| Crystal | Symmetry | Case | Method | Remark | Result |
|---|---|---|---|---|---|
| α-quartz SiO2 | P3221 | Pd on Si's site, net spin 2 μB at charge 0 and 1 μB at charge -1, in a metastable form at charge -1 | DD-r2SCAN | the spin is unsure; a lower state was found; such values missed their lab check | reorganization energy in charge state 0, from the optimized geometry of charge state -1 1.20 eV; electron–phonon coupling strength (Huang–Rhys factor) in charge state 0, from the geometry of charge state -1 43; ħω_eff, charge state q = 0, along the 0/-1 configuration coordinate 21 meV; reorganization energy in charge state -1, from the optimized geometry of charge state 0 1.25 eV; electron–phonon coupling strength (Huang–Rhys factor) in charge state -1, from the geometry of charge state 0 38; ħω_eff, charge state q = -1, along the 0/-1 configuration coordinate 26 meV |
| amorphous Si3N4 surface with 4.3 NH2 nm⁻² and 4.3 NH nm⁻² | - | full inhibitor layer of chlorotrimethylsilane (bound by SiMe3Cl + H* → SiC3H9* + HCl), 2.6 molecules per nm² in a 1.16 nm² surface cell | ωB97M-V//r2SCAN+rVV10 | r2SCAN+rVV10 missed its lab check on layers' densities and losses; one patch of a glass that a learned potential made; the full layer is unfavourable at 200 °C and 100 Pa; the slab has a lower form; this layer may not form | average reaction energy per molecule 0.17 eV; ΔE_r of re-attaching the weakest-held molecule 0.41 eV |
| 3-atom platinum cluster supported on bare β-Mo2N(001) | - | lowest-energy isomer identified, without surface reaction | GGA-PBEsol | the same calculation in r2SCAN+rVV10 missed its lab check; rests on an intact structure that is metastable against reacting with the surface; the flat form isn't level | cluster binding energy per atom vs. separated adatoms on the surface (positive = bound) -0.22 eV; ΔE for detaching one adatom to infinite separation on the surface 0.92 eV; per-atom energy with the bulk metal as zero 0.21 eV |
| amorphous InGaZnO4 (a-InGaZnO4) | - | O atom (bonded to 3 Ga; 2.42 Å from the defect) at an O vacancy holding one H (charge -1; as H on metal; the missing O was bonded to 1 In, 2 Ga and 1 Zn; nearest metals Ga at 2.0 Å, Zn at 2.0 Å, Ga at 2.2 Å, In at 2.4 Å and Zn at 3.3 Å) | HSE06 on r2SCAN geometries | such values missed their lab check; a learned potential made the glass; it may ionize in a larger cell; metals trap two of the electrons, and in HSE06 such forms are almost never as stable as charge +1 | ¹⁷O NMR quadrupolar coupling parameter C_Q 5.33 MHz |
| the reaction CN* → C* + N* on Si-terminated TiSi(210) (axes b < c < a) | - | - | optB88-vdW//rev-vdW-DF2 | the same calculation in rev-vdW-DF2 missed its lab check | activation barrier relative to the adsorbed reactant 1.52 eV |
| elementary step CH3C(CH3)(O)NC(CH3)N* + * → CH3C(CH3)NC(CH3)N* + O* on Cu(111) | - | - | r2SCAN+rVV10//rev-vdW-DF2 | not checked against measurements | ΔE_r (each adsorbed species calculated separately) 0.31 eV |
| Σ11 (113)[1-10] symmetric tilt grain boundary in diamond-cubic Si | - | - | r²SCAN | not checked against measurements | work of separation, W_sep 2.76 J/m^2 |
| the gas-phase dissociation ZnMe2(NMe3)⁺ → ZnMe2 + NMe3⁺ | - | - | ωB97M-V//ωB97X-D3(BJ) | not checked against measurements | 0 K dissociation energy 0.57 eV |
| bixbyite In2O3 | - | point defect Cu_i, 1E20 defects/cc, defect charge +1, free-carrier scattering off | HSE06 (partly with r2SCAN force constants) + T-matrix and Boltzmann transport | the same calculation in r2SCAN missed its lab check on dopants that give free carriers; the defect's scattering is probably a little low | κ_lat at 300 K with defect-induced IFC changes alone (defect mass set to zero) 8.16 W/m·K |
| O vacancy near the interface of monoclinic HfO2(001) on amorphous SiO2 | - | site 5.9 Å inside monoclinic HfO2, counted from interface 1, coordinated to 3 Hf | TASK | one site in one model; shallow levels aren't counted | most stable charge state for E_F at the valence band maximum of monoclinic HfO2 2 e; equilibrium charge state q for E_F at the monoclinic HfO2 CBM -2 e |
| single gas-phase pair of neutral Sc and Sr atoms | - | energetically most favorable electronic state identified | scalar-relativistic r2SCAN | - | excitation energy from the lowest to the next electron configuration found at 2.2 Å 0.09 eV; excitation energy from the lowest to the next electron configuration found at 2.4 Å 0.15 eV; excitation energy from the lowest to the next electron configuration found at 2.6 Å 0.28 eV; excitation energy from the lowest to the next electron configuration found at 2.8 Å 0.47 eV; excitation energy from the lowest to the next electron configuration found at 3 Å 0.36 eV |
| an O vacancy with added H and F near the interface of amorphous HfO2 on amorphous In2O3 | - | 0.0 Å into the amorphous HfO2 from interface 1 | HSE06 | one site in one model; a lower structure may be missing; not checked against measurements | defect passivation energy versus isolated H2 and F2 molecules, negative if exothermic, E_F at mid-gap of amorphous In2O3 -5.57 eV; passivation reaction energy (negative if exothermic) from HF (Fermi level at mid-gap of amorphous In2O3) -2.67 eV |